First-principles data

Q: What does PBEsol+U give for the point defect F_O (site 3 of 4) in Li2CrO4 (R-3) (1 in every 24 substituted)?
A: The net spin magnetic moment per cell is 0.999 Bohr magnetons and the largest local spin magnetic moment μ_spin is 0.955 Bohr magnetons.

Q: What does r²SCAN+SOC give for SrCoSi (P4/nmm)?
A: The density of states within about 0.4 eV of the Fermi energy is 0.552 states/eV per atom.

Q: What does DFT-PBEsol give for the (001) face of AuSn (Pnma) (thickness t = 11.1 Å)?
A: The γ_surf is 0.71 J m-2.

Q: What does PET-OMat-S (machine-learned potential) give for the (100) face of Zr4RhGa (I422) (thickness t = 6.6 Å)?
A: The γ_surf is 1.67 J m-2.